Task: estimate the PBE result for Sc3Re (Fm-3m).
Answer: E_form 0.06 eV per atom

Q: What does r2SCAN give for Sr3GeO5 (P4/ncc)?
A: The E_form is -2.79 eV per atom.

Q: What does r2SCAN give for PrRh6Ge4 (P-6m2)?
A: The E_form is -0.77 eV per atom.

Q: What does r2SCAN+rVV10 give for CoSn17Se35F (Cm)?
A: The E_form is -0.48 eV per atom.